| Crystal | Space group | System | Theory | Remark | Formation energy [eV] |
|---|---|---|---|---|---|
| AlBaGa | P3m1 | neutral missing Al atom (v_Al), relative to the pure elements, supercell of 54 atoms | HSE06 | doubtful: it includes the strain energy of another functional's geometry | 1.33 |
| Ga3In2N6Sc | Cm | neutral missing N atom (v_N) (site 1 of 6), relative to the pure elements, supercell of 36 atoms | r2SCAN | - | 2.61 |
| F6HgNa3 | R3 | neutral Cu in an interstitial position (Cu_i), relative to the pure elements, supercell of 30 atoms | WC | doubtful: it includes the strain energy of another functional's geometry | -3.74 |
| Al9MoNbTa | Cm | neutral Ta-on-Al antisite (Ta_Al) (next to 8 Al, 3 Mo and 1 Ta), relative to the pure elements, supercell of 36 atoms | PBEsol | - | 1.65 |